A neutral O vacancy in Mn4Ta2O9 (P-3c1) was studied in r2SCAN, where its change of the net moment by a vacancy equals 0.00 μB. A neutral Te vacancy in Zn5In2Te8 (I-4m2) was studied in r2SCAN+rVV10, where its change of the net moment by a vacancy equals 0.00 μB. V_Si⁰ in monoclinic S4SiSr2 (P21/m) was studied in r2SCAN+rVV10, where its change of the net moment by a vacancy equals 0.00 μB. Within r2SCAN+rVV10, V_Se⁰ in tetragonal Cd2CuGaSe4 (I-42m) is found to have a change of the net moment by a vacancy of 0.00 μB. V_Tb⁰ in tetragonal terbium phosphate (I41/amd) was studied in r2SCAN (remark: 4f moments left out), where its change of the net moment by a vacancy equals 3 μB. V_O⁰ in orthorhombic CuIrO4 (Cmmm) was studied in r2SCAN, where its change of the net moment by a vacancy equals 0.28 μB. V_O⁰ in orthorhombic Ca3O7Sn2 (Cmc21) was studied in r2SCAN0, where its change of the net moment by a vacancy equals 0.00 μB. Within r2SCAN, a neutral Ti vacancy in La2ZnTiO6 (P21/c) is found to have a change of the net moment by a vacancy of 0.00 μB. V_N⁰ in monoclinic DyHf4N6 (C2/m) was studied in r2SCAN (remark: 4f moments left out), where its change of the net moment by a vacancy equals 0.00 μB. Within r2SCAN, V_Si⁰ in cubic Mg6O8Si (Fm-3m) is found to have a change of the net moment by a vacancy of 4 μB. A neutral Cd vacancy in Cd4TeSe3 (Pmm2) was studied in r2SCAN+rVV10, where its change of the net moment by a vacancy equals 0.00 μB. Within r2SCAN, a neutral In vacancy in Sc3InN2 (P63/mmc) is found to have a change of the net moment by a vacancy of 0.00 μB. A neutral S vacancy in CuInSiS4 (I-4) was studied in r2SCAN, where its change of the net moment by a vacancy equals 0.00 μB. V_Ga⁰ in defect chalcopyrite cadmium gallium selenide (I-4) was studied in r2SCAN+rVV10, where its change of the net moment by a vacancy equals 1 μB. V_Fe⁰ in monoclinic Fe3Pd8 (C2/m) was studied in r2SCAN, where its change of the net moment by a vacancy equals -3 μB. V_Se⁰ in trigonal Bi4GeSe7 (P-3m1) was studied in r2SCAN+D4, where its change of the net moment by a vacancy equals 0.00 μB. Within r2SCAN, V_Zn⁰ in tetragonal Ca2Ni7P3Zn (I-4m2) is found to have a change of the net moment by a vacancy of 0.00 μB. Within r2SCAN, V_Mg⁰ in monoclinic Ag5Cd5Mg2 (C2/m) is found to have a change of the net moment by a vacancy of 0.00 μB. V_O⁰ in triclinic FeMnO6Ti2 (P1) was studied in r2SCAN, where its change of the net moment by a vacancy equals 0.00 μB. Within r2SCAN, a neutral Bi vacancy in Sr2Bi2O2Te3 (C2/m) is found to have a change of the net moment by a vacancy of 0.00 μB. Within r2SCAN, V_S⁰ in cubic Al4GeS4 (F-43m) is found to have a change of the net moment by a vacancy of 0.00 μB. V_Se⁰ in orthorhombic FeSe5V2 (Cmcm) was studied in r2SCAN+rVV10, where its change of the net moment by a vacancy equals 0.19 μB. V_Cd⁰ in tetragonal Ag2CdSnTe4 (I-4) was studied in r2SCAN+rVV10, where its change of the net moment by a vacancy equals 0.00 μB. Within r2SCAN, V_Cu⁰ in orthorhombic AgCaCu4 (Cmmm) is found to have a change of the net moment by a vacancy of 0.00 μB.